DFT results

Sr4Sn5Si2 (space group P2/m, #10) by r2SCAN meta-GGA => elastic constant (C11) 71.5 GPa, elastic constant (C12) 15.7 GPa, elastic constant (C13) 32.1 GPa, elastic constant (C22) 72.8 GPa, elastic constant (C23) 18.8 GPa, elastic constant (C33) 81.3 GPa
C12H12CoN10O10S2 (space group P-1) by r²SCAN+rVV10 => elastic constant (C24) 3.4 GPa, elastic constant (C25) -8.5 GPa, elastic constant (C26) 0.9 GPa, elastic constant (C34) 0.6 GPa, elastic constant (C35) 0.3 GPa, elastic constant (C36) 0.3 GPa
CuTi3S6 (space group R-3, #148) by r2SCAN meta-GGA => elastic constant (C15) 7.7 GPa
Zr3C2N (space group C2/c) by r2SCAN meta-GGA => elastic constant (C44) 191 GPa, elastic constant (C55) 190 GPa, elastic constant (C66) 183 GPa, elastic constant (C15) -7.9 GPa, elastic constant (C25) 9.2 GPa, elastic constant (C35) 1.6 GPa